First-principles data

When Pd6Ge2Si [P-6] is calculated with DFT-LDA (remark: doubtful: it includes the strain energy of another functional's geometry), the ΔE relative to the P-62m ordered structure (50% unlike pairs) is 25.62 meV per atom.